With detailed balance with unit sticking on rev-vdW-DF2, we obtain for AlH2Br adsorbed on W(110) (remark: this method missed its lab check on binding energies; some starts fell apart, so it may be short-lived) a log10 of the desorption rate constant in s⁻¹ (200 °C) of -18.7, a log10 of the desorption rate constant in s⁻¹ (300 °C) of -12.6 and a log10 of the desorption rate constant in s⁻¹ (400 °C) of -8.3.
Calculations on the gas-phase ion-pair formation e⁻ + ScHEt2 → ScHEt⁺ + C2H5⁻ + e⁻ with r2SCAN-D4//ωB97X-D3(BJ) (remark: not checked against measurements) yield a thermochemical threshold energy at 0 K of 8.97 eV.
With RPBE on r2SCAN+rVV10 geometries, we obtain for single Li atom on free-standing monolayer 1H-MoSe2 with a single Mo vacancy (remark: the same calculation in r2SCAN+rVV10 missed its lab check) a binding energy (at its deepest site, against the free atom, positive if bound) of 3.61 eV and an energy relative to an adatom on the pristine sheet (at its deepest site) of -2.53 eV.
With DFT-PBEsol, we obtain for the band of the symmetric Si-O stretch of O bonded to two Si (mixed with the skeletal bend at Si bonded to C and three O; motion of the slab's own bonds; one mode per cell) at the reacting site after the step O-H* + Si(nPr)(OMe)3 → O-Si(nPr)(OMe)2* + MeOH on hydroxylated α-cristobalite SiO2(101) (single silanols, 4.9 OH/nm²) (lateral cell size 1.6 nm²) (remark: the product may have lower forms) a mean length of the stretching bonds of 1.625 Å.